[r2SCAN+U+rVV10] Cd2Cl9NiRb3 [P-3m1, trigonal]: formation energy = -1.7 eV/atom
[r2SCAN+U] Cl2Cs2I4U [C2/m, monoclinic]: electron effective mass = 17.00 m_e